Simulation summary

reactant complex (RC) for the ligand-exchange reaction BBr3 + Al(C2H5)3 → BBr2CH2CH3 + Al(C2H5)2Br in the gas phase, singlet spin state | ωB97X-D3(BJ) | Al-Br distance (bond that the reaction forms): 4.51 Å | Al-Br Mayer bond order (bond that the reaction forms): 0.02
exit-channel complex of the gas-phase TaHBr4 + AlH3 → TaH2Br3 + AlH2Br ligand exchange, singlet spin state | ωB97X-D3(BJ) | Al-Br distance (bond that the reaction forms): 2.25 Å | Al-Br Mayer bond order (bond that the reaction forms): 1.16